Calculated properties

We ran LAK on NaLi₃B₄C₄ (space group P-6m2) and found that its calculated band gap is 0.00 eV.